When Rb3Sb2Cl9 [P321] (on the lattice of Cs3Sb2Cl9) is calculated with LDA, the electron band mass is 0.56 m_e.
We ran mBJ on GeSnO4 [C2] and found that its electron band mass is 0.73 m_e.
We ran LDA on O6Pb2SnTi [Pmm2, orthorhombic] (+1.5% biaxial strain in the (001) plane) and found that its electron band mass is 0.63 m_e.
We ran GLLB-SC on LiF (lithium fluoride) [Fm-3m, cubic] (at 10 GPa) and found that its electron band mass is 0.97 m_e.
When AlBGa2N4 [Pm, monoclinic] is calculated with GGA-PBE, the electron band mass is 0.29 m_e.
When cubic indium digermanate is calculated with r²SCAN+D3(BJ), the electron band mass is 0.22 m_e.
We ran GGA-PBEsol on GeHfO8Si2 [I-4m2, tetragonal] and found that its electron band mass is 0.38 m_e.
When GeC7 [P-43m] (+1% biaxial strain in the (001) plane, other dimensions held) is calculated with GGA-PBEsol, the electron band mass is 0.42 m_e.
We ran LDA on ZrO2 (zirconium(IV) oxide) [P42/nmc, tetragonal] (+1% uniaxial strain along [110]) and found that its electron band mass is 0.75 m_e.
In the lab, AlSb (F-43m) shows an electron mass of 0.39 m_e (zincblende, X minimum). When AlSb (aluminium antimonide) [F-43m, cubic] is calculated with RPBE, the electron band mass is 0.36 m_e.
We ran GGA-PBE on Mg3Zn2O5 [R-3m] (at 2 GPa) and found that its electron band mass is 0.31 m_e.
We ran GGA-PBE on HfPtSi [F-43m, cubic] and found that its electron band mass is 1.03 m_e.